SCAN predicts that a neutral Ag-on-Al antisite defect in AgAuAl2O4 (silver gold aluminum oxide) (P-6m2) (32-atom cell) (remark: doubtful: the moment doesn't fit the electron count, so bands are partly filled on this k-mesh) has a total spin moment m_s of the cell of 1.748 μB and a highest spin moment of any atom of 0.637 μB. HSE gives a (10-11) slab of Co-Ni compound CoNi (R-3m) (8.5 Å film) a net spin moment of 1.42 μB per atom. GGA-PBEsol gives a (001) slab of Y2NiF8 (yttrium nickel fluoride) (C2/m) (8.6 Å film) a surface energy σ of 0.65 J/m^2. HSE gives a S-on-Br substitution in Tl2ZrCl4Br2 (C2/m) (1 in 8) a unit-cell edge length a of 13.48 Å, a b of 7.202 Å, a cell parameter along the c axis of 7.741 Å, an average distance from the dopant site to its nearest neighbor of 2.551 Å and a relative variation of the volume per atom of 0.386 %. HSE06+D3 predicts that an isolated sheet of TaOI2 (C2/m) (2 layers) has a CBM effective mass of 0.60 m_0. r²SCAN predicts that a (001) thin film of La-Y-Au compound La3Y2Au3 (about 11 Å thick (on the ordered crystal's own axes)) has a theoretical electronic band gap of 0.00 eV. r²SCAN predicts that In substituting for Sn in Ni6SnSe2 (Cm) (1 in 4) has a density of states within about 0.4 eV of the Fermi energy of 0.690 states/eV per atom. WC gives the Ta-Ru compound Ta6Ru7 (R-3m) (remark: doubtful: it includes the strain energy of another functional's geometry) an enthalpy of formation of -0.16 eV/atom. GGA-PBEsol gives a K-on-Sr substitution in Ba-Sr-In compound Ba3Sr2In4 (P-3m1) (1 in 8) a ΔE_sub of 0.97 eV. Stillinger-Weber (force field) gives Cd3Zn2SeTe4 (Imm2) a G_Hill of 21.99 GPa, a VRH Young's modulus of 57.46 GPa, an isotropic Poisson ratio (VRH) of 0.306, an aggregate compressional wave velocity V_P of 3.692 km s⁻¹, a shear sound speed (polycrystalline) of 1.951 km s⁻¹ and a θ_D from the mean sound velocity of 208.1 K. HSE gives the (010) surface of MnBiS2Cl (Pnma) (7.7 Å film) (remark: not the ground state) an electron affinity χ of 3.52 eV. r²SCAN gives a neutral Sn vacancy (5-fold site) in Sr-Pd-Sn compound Sr3Pd4Sn7 (P-1) (28-atom cell) an average outward displacement of the defect's nearest neighbors of -0.017 Å and a greatest distance moved by any host atom of 0.946 Å. HSE predicts that the (100) surface of FrCuO2 (Cmcm) (11.0 Å film) has a theoretical direct band gap of 3.228 eV. vdW-DF gives LaPt2Au2 (Immm) a density of states within about 0.4 eV of the Fermi energy of 0.358 states/eV per atom. PET-OMat-S (machine-learned potential) gives Ag3Cu (R-3m) a bulk modulus B_0 of 95 GPa. HSE predicts that a (100) slab of V-Ru-Ir compound V4Ru4Ir5 (I4/m) (9.7 Å film) has a density of states within about 0.2 eV of the Fermi energy of 0.660 states/eV per atom.